Calculated properties

According to ωB97X-D3(BJ), Sc(CH3O)Cl2 + CH3OH → Sc(CH3O)2Cl + HCl (gas-phase protonolysis) has a Sc-Cl distance (reacting bond in the first reactant) of 2.30 Å, a Sc-Cl Mayer bond order (reacting bond in the first reactant) of 1.00, a Hirshfeld charge on the Sc in the first reactant of 0.74 e, a H-O distance (reacting bond in the second reactant) of 0.96 Å and a H-O Mayer bond order (reacting bond in the second reactant) of 0.98.